Computed values

DFT (r2SCAN) gives In2Al3As4P (I-4m2) an orientationally averaged effective hole mass (harmonic average) of 0.218 m_0. SevenNet-l3i5 (machine-learned potential) predicts that Ba₃Sr₃Pb₂SbGe₃ (No. 5) (under biaxial strain of +2% in the (010) plane) has a V/N of 36.4 Å3/atom. MN15 predicts that KInC₂O₆ (No. 148) has a computed min. direct gap of 8.212 eV and a median photon energy hν for optical transitions of 16.31 eV. PET-OMat-S (machine-learned potential) predicts that PdPt3Si4 (Cc) has a V/N of 15.3 Å3/atom. hybrid DFT (HSE06) predicts that Fe₄As₃PSe₄ (No. 1) (P1 ordering, 40% unlike pairs) has a computed band gap of 1.29 eV. PBEsol+SOC predicts that GdCdAsO (P4/nmm) (-0.8% biaxial strain in the (001) plane) has a max. atomic spin moment m_s of 6.720 μ_B and a magnitude of the largest atomic orbital magnetic moment of 0.033 μ_B. PET-OMat-S+D3(BJ) (machine-learned potential) predicts that Cd₅Be₂STe₆ (No. 8) has a softest optical mode frequency at q = 0 (negative if unstable) of 25.80 1/cm. DFT (r2SCAN) gives Mo3Al2 (P4/mbm) a V/N of 15.2 Å3/atom.